Computed values

Compound; Space group; Case; Theory; Remark; Result; expt.
Y10ZnIn intermetallic; I4/mmm; -; r²SCAN; -; mean atomic volume 30.7 Å³/atom; -
ZrV3Ru4 intermetallic; Im-3m; -; PBEsol; -; "alloy formation enthalpy from the Pm-3m parent compounds VRu and ZrRu 85.47 meV atom⁻¹; Poisson's ratio (Voigt–Reuss–Hill average) 0.337; aggregate compressional wave velocity VP 6.101 km s⁻¹; transverse sound velocity vt of the polycrystalline aggregate 3.028 km s⁻¹; Debye temperature (elastic) 419.0 K"; -
Ti2WCu6; P6/mmm; -; r²SCAN; -; "density ρ 9.466 g cm⁻³; mean nearest-neighbour distance 2.456 Å; lattice parameter a 7.282 Å; cell length c 2.524 Å; average distance from the W site to its 14 nearest neighbors 2.702 Å"; -
Sr2CaAu intermetallic; P4mm; -; PBEsol; without LO-TO splitting; highest phonon wavenumber at q = 0 (without LO–TO splitting) 171 cm-1; -
Mg2PbSnS4 (magnesium lead tin sulfide); Pmm2; -; r²SCAN+rVV10; -; formation energy per atom -1.11 eV/atom; -
Ti2CoAl intermetallic; F-43m; -; PBEsol; without LO-TO splitting; highest phonon wavenumber at q = 0 (without LO–TO splitting) 342 cm-1; -
BaCa3Se4 (barium calcium selenide); Cmmm; in the BaCa3S4 lattice; PBEsol; without LO-TO splitting; highest phonon wavenumber at q = 0 (without LO–TO splitting) 264 cm-1; -
HHgCl3; P-1; pressure: 3 GPa; PET-MAD-S 1.6+D3(BJ) (machine-learned potential); without LO-TO splitting; highest phonon wavenumber at q = 0 (without LO–TO splitting) 2502 cm-1; -
Y3NbO7 (yttrium niobium oxide); Cmcm; -; r²SCAN+D3(BJ)-ATM; doubtful; electron effective mass 1.97 m_e; -
AlAs (aluminum arsenide); -; under biaxial strain of -1.5% in the (001) plane; SG4; -; calculated Eg (direct) 1.974 eV; unstrained AlAs (zincblende, F-43m): smallest direct gap = 3.03 eV (300 K, excitonic gap, high impurity content, photoluminescence)
MgNa2SnS4 (magnesium sodium tin sulfide); I-4; -; r²SCAN; -; mean atomic volume 25.6 Å³/atom; -
In2Al4N3As3; P3m1; -; PET-MAD-S 1.6 (machine-learned potential); -; "elastic tensor component C44 36.76 GPa; Poisson's ratio (Voigt–Reuss–Hill average) 0.316; aggregate compressional wave velocity VP 5.575 km s⁻¹; transverse sound velocity vt of the polycrystalline aggregate 2.890 km s⁻¹; Debye temperature (elastic) 369.2 K"; -